Computed values

r2SCAN+rVV10 predicts that CsRbReS4 in P21/m has a states at Fermi level with spin-orbit coupling of 0.49 per eV per atom.

DFT-r2SCAN predicts that Ti3NbGa2C2 in P3m1, no. 156 has a mean interband ε2 from 800 to 2500 nm of 29.

DFT-r2SCAN predicts that ZrRhAg2 in I4/mmm, no. 139 has a mean Bader charge (Zr) of 1.67 e, a mean Bader charge (Rh) of -0.98 e and a mean Bader charge (Ag) of -0.35 e.

DFT-r2SCAN predicts that Ca2Sc2Ge2O in I4/mmm, no. 139 has a volume of 20.6 Å³/atom.

r2SCAN+U gives Cs4NpO5 in I4, no. 79 an electrons per atom (filled shells, O 2p) of 4.8 and a band centre from the valence band top (filled shells, O 2p) of -1.65 eV.

DFT-r2SCAN predicts that Fe4PdPt5 in P4/mmm, no. 123 has a states at Fermi level with spin-orbit coupling of 0.65 per eV per atom.

DFT-r2SCAN predicts that La2Ni2In in Pbam has a mean Bader charge (La) of 1.28 e, a mean Bader charge (Ni) of -0.91 e and a mean Bader charge (In) of -0.73 e.

r2SCAN+SOC gives C11H13NO3 in P21 a valence spin splitting of 0.00 meV and a conduction spin splitting of 0.00 meV.